crystal, system, functional, remark, ⁶⁷Zn NQCC (C_Q) [MHz]
amorphous InGaZnO4 of low density (5.53 g/cm³), "Zn atom (bonded to 4 O; 3.34 Å from the defect) at an O vacancy holding one H (charge -1; as H on metal; the missing O was bonded to 1 In, 1 Ga and 1 Zn; nearest metals Zn at 1.8 Å, In at 2.4 Å, Ga at 2.8 Å, In at 2.9 Å and Zn at 3.0 Å)", HSE06 on r2SCAN geometries, "such values missed their lab check; a learned potential made the glass; metals trap two of the electrons, and in HSE06 such forms are almost never as stable as charge +1; includes a lasting rearrangement of the glass", 27.9